Simulation summary

Sc_Hf–V_O complex at the 180° (010) domain wall in orthorhombic Pca2_1 Hf₀.₅Zr₀.₅O₂, wall: locally Pbca with tetragonal pattern reversed and polar layers in register, cation order: alternating planes along c, charge: +1, defect positions: (0, 0, 0) and (0.25, -0.25, 0.25) in nonpolar parent cell, site: O (CN 3), wall area per complex: 53 Å², wall motion: O crosses cation plane; r²SCAN on r²SCAN+rVV10 geometries (remark: not checked against measurements; uncorrected for its images' field, which can attract the wall); energy barrier for the DW to step through the point defect, easy direction of motion: 0.947 eV; activation energy of the single wall step that crosses the defect, taken in the harder direction: 1.024 eV; overall DW propagation barrier across the defect site (easier direction): 1.018 eV; overall barrier to wall passage through the defect, higher-barrier direction: 1.024 eV
c-[CCH₂CH₂CHCHCH₂CH₂CH]* + O* → c-[CCH₂CH₂CHCCH₂CH₂CH]* + OH* on Ir(111); RPBE//rev-vdW-DF2 (remark: not checked against measurements); Δ_rE for separately adsorbed species: -0.08 eV
clean (111) surface of rhodium, N atom (in C8H24N4Ta; bonded to 2 C and Ta; N-C 1.44 to 1.46 Å, N-Ta 2.04 Å) of reacted Ta(NMe2)5 (split into C8H24N4Ta (on Rh) and C2H6N (on Rh)), areal coverage of 1.01 per square nanometer; r²SCAN+rVV10 (remark: other products may be lower); perpendicular height above the outermost heavy atom of the adsorbate-free substrate: 3.2 angstrom
cuprite (Cu₂O), N-for-O substitution, lowest-energy structure taken separately for each charge; DD-r²SCAN (remark: the supercell may bias an open shell's anisotropy; not checked against measurements); minimum principal component of the elastic dipole tensor for q = 0 (positive = expansive): -2.2 eV; second-largest principal component of the elastic dipole tensor for charge state 0 (positive if the defect expands the lattice): -0.7 eV; elastic dipole tensor, max. principal value (q = 0, > 0 for expansion): -0.5 eV
CH₃O adsorbed on Hf/N-terminated HfN(100), periodic surface cell of 1.03 square nanometres; r²SCAN+rVV10//rev-vdW-DF2 (remark: not checked against measurements; the program warned about an electronic state); mean formation energy per adsorbate at 1.0 per nm², referenced to CH₄(g), H₂O(g) and H₂(g): -0.89 eV; mean formation energy per adsorbate at 7.8 per nm², referenced to CH₄(g), H₂O(g) and H₂(g): -1.03 eV; mean formation energy per adsorbate at 8.8 per nm², referenced to CH₄(g), H₂O(g) and H₂(g): -1.00 eV; mean formation energy per adsorbate at 9.7 per nm², referenced to CH₄(g), H₂O(g) and H₂(g): -0.89 eV
Al-substituted polar orthorhombic HfO₂ with Al on 6.25% of cation sites, having compensating vacancies on 1.56% and uncompensated vacancies on 1.56% of its O sites, relaxed lattice parameters and positions (zero stress), one Hf₃₀Al₂O₆₂ SQS, no configurational averaging; r²SCAN+rVV10 (remark: not checked against measurements); a: 5.212 angstrom; b-axis lattice constant: 4.992 angstrom; c-axis lattice parameter: 5.020 angstrom
Al₀.₆₇Sc₀.₃₃N in the zinc blende structure with zinc occupying 6.25% of the cation sites and compensating vacancies at 2.08% of the nitrogen sites, relaxed lattice parameters and positions (zero stress), one Al₂₉Sc₁₆Zn₃N₄₇ SQS, no configurational averaging; DFT (LDA) (remark: not checked against measurements); a: 4.504 angstrom
free-standing (101) slab of polar orthorhombic (Pca21) ZrO₂ with 8 cation layers, polarization along c, fluorine substituted for oxygen 2:1 on both surfaces, 3 O replaced per surface per 37 Å² cell; PBEsol on r²SCAN+rVV10 geometries (remark: not checked against measurements); ΔE_bulk of the parent phase relative to the m-phase (P21/c): 52.3 meV per cation
amorphous ternary oxide containing indium and zinc in a mole ratio of 1 to 1, O atom (bonded to 1 In and 2 Zn; to 2 In and 3 Zn without the defect; 1.60 Å from the defect) at interstitial H (charge -1; as a hydroxyl; nearest metals Zn at 2.3 Å, In at 2.5 Å, In at 2.6 Å, In at 2.8 Å and In at 2.8 Å); LAK on r²SCAN geometries (remark: such values missed their lab check; a learned potential made the glass; metals trap two of the electrons, and in HSE06 such forms are almost never as stable as charge +1; includes a lasting rearrangement of the glass; the sign means little, as η is near 1); ¹⁷O quadrupole coupling C_Q (eQV_zz/h): -4.03 MHz
aqueous cleavage of the Si-O bond of Si(CH3)3-OSi(OH)3 (a cluster model of a silylated oxide or low-k film) by NH2OH (by its O), 3 additional explicit water molecules, 1 M etchant, direct pathway without adduct formation; LC-ωPBE-D3(BJ)/SMD//B3LYP-D4 (remark: this method missed its lab check); ΔG of the reactant complex vs. separated reactants (25 °C): 17.0 kJ mol⁻¹; Gibbs energy of the transition state relative to the separated reactants (Si-O forms and Si-O breaks, 25 °C): 120.3 kJ/mol; G_rel of the product complex (25 °C, reference: infinitely separated reactants): 41.9 kJ mol⁻¹
substrate-free HfO₂ film 7 cation layers thick, cut parallel to the (110) plane of the monoclinic P21/c crystal, without adsorbed species; r²SCAN+rVV10 (remark: not checked against measurements); layer-resolved ECoN, cation layer 7 from the higher-E_vac surface: 5.3
a-Si₃N₄ surface bearing 4.3 NH₂ groups and 4.3 NH groups per nm², MoCl5 adsorbed on a full inhibitor layer of butanoic acid (bound by nPrCOOH + NH2* → C4H7O2* + NH3; 4.3 per nm²), less one molecule per cell,, 1.16 nm² supercell, gas pressure 10 Pa; transition-state theory on r²SCAN+rVV10 (remark: not checked against measurements; one patch of a glass that a learned potential made; the slab has a lower form; with estimated vibrations); log10 of the fractional coverage of physisorbed or chemisorbed intact molecules in equilibrium with the gas at 400 °C, not counting reactions: -7.8
diamond cubic Si, Ta interstitial, charge +2, spin 3/2, about Td symmetry, nucleus: Si with 4 Si at 2.34 to 2.44 Å and 1 Ta at 2.49 Å, 2.49 Å from the atom with the most spin, mean of 4 alike; DD-PBE0 on HSE06 geometries (remark: sensitive to the k-mesh; the isotropic part lacks core polarization); Fermi-contact hyperfine coupling a for silicon-29: 3.67 MHz; axial component b of the ²⁹Si hyperfine tensor (A∥ = a + 2b): 0.13 MHz
rutile TiO₂ in P4₂/mnm, tetragonal, Ga-for-Ti substitution, charge +1, spin 1, about Cs symmetry, nucleus: Ga with 6 O at 1.93 to 2.02 Å, part of the defect, 2.02 Å from the atom with the most spin; PBEsol on HSE06 geometries; ⁶⁹Ga quadrupole coupling constant: 3.84 MHz; net spin within the atom's Voronoi cell: -0.009 electrons
HF-adsorbed fluorinated β-Ga₂O₃(010) (0.7 HF nm⁻², rearranged termination with terminal and bridging F), in-plane supercell area: 1.37 nm2; r²SCAN+rVV10 (remark: a rebuilt layer, which a real surface needn't reach; from a provisional projection); mean H-O ICOHP for added hydrogen bonded to 1 O: -9.12 eV; mean BO(H–O) by ICOBI, added H bonded to 1 O: 0.73
gas-phase reaction Al(MeCp)Cl2 → AlHCl2 + cyclo[C(CH2)CHCHCHCH]; CCSD(T)//PBE0-D3(BJ) (remark: the same calculation in ωB97M-V missed its lab check on main-group barriers; a bond opens before this saddle, over an unknown barrier); enthalpy of activation at 298 K for a single step: 209.9 kJ mol⁻¹